compound; functional; Ea from the adsorbed reactant [eV]
elementary step Si(CH3)(OC(CH3)(CHC(CH3)(O)))* → SiOC(CH3)(CHC(CH3)(O))* + CH3* over Co(0001); RPBE//rev-vdW-DF2; 1.84